Simulation summary

amorphous Al2O3 on amorphous InGaZn4O7, Zn atom (bonded to 3 O at 1.86 to 1.95 Å; 3.1 Å from the defect's centre; 1.6 Å into the amorphous InGaZn4O7 from the interface) at an O vacancy with 2 N in place of 2 O beside it (charge +3; spin moment 1 μB; 1.3 Å into the amorphous Al2O3 from the interface) in a stack by r2SCAN ΔSCF on HSE06 geometries (remark: atoms' shifts narrowly missed their lab check; one small model of the interface; the mean of any spin-split line; includes a wider rearrangement of the stack; atoms move off their sites) => Zn 2p core-level shift relative to the same atom in the defect-free structure 0.99 eV
amorphous phase of InGaZnO4 (3 K/ps quench), Zn atom (neighbours O at 1.91, 2.09 and 2.09 Å; H at 1.60 Å; nearest metal Ga at 2.82 Å; 1.6 Å from the defect) at an O vacancy holding one H (charge -1; as H on metal; the missing O was bonded to 2 In and 1 Zn; nearest metals In at 1.8 Å, In at 1.8 Å, Zn at 2.0 Å, Ga at 3.0 Å and Ga at 3.4 Å) by r2SCAN ΔSCF (remark: not checked against measurements; a learned potential made the glass; metals trap two of the electrons, and in HSE06 such forms are almost never as stable as charge +1; without the cell's charged background, about 0.2 eV higher per unit of positive charge) => ΔBE(Zn 2p) relative to the Zn mean in the defect-free film 0.27 eV